First-principles data

- Ba2ZrSnO6 (space group P4/mmm), neutral Ba vacancy, 30-atom cell, from the pure elements: r2SCAN formation energy 9.87 eV
- ordered Mo0.5W0.5Te2, free-standing 2D crystal: PBEsol highest zone-centre vibration of the computed cell 287.6 cm⁻¹
- CsCl-type caesium bromide, (110)-oriented surface, 9.0 Å thick layer: HSE06@PBE ionization potential 6.01 eV [experimental value: CsBr (Pm-3m): ionisation energy = 7.29 eV (photoelectric threshold)]
- C1 N2 Ti3 (space group P-3m1, no. 164): MACE-MPA-0 (machine-learned potential) lowest optical phonon at the zone centre (negative if imaginary) 151.8 cm⁻¹
- Hg3 Zr1 (space group Pm-3m, no. 221), Cu_{Zr} center, 1-in-8 replacement: PBEsol substitution energy 1.85 eV
- α-PtO2 (space group P-3m1), sheet, 4 layers: GLLB-SC hole mass (harmonic mean over directions) 1.884 m_e
- R-phase bismuth iron oxide, Sn_{Fe} center, 1-in-6 replacement: revPBE (remark: doubtful: the moment doesn't fit the electron count, so bands are partly filled on this k-mesh) net spin moment of the cell 4.426 μB, largest spin moment on one atom 3.786 μB
- α-hafnium metal, (10-10)-oriented surface, 10.9 Å thick layer: PBEsol surface energy 2.06 J/m2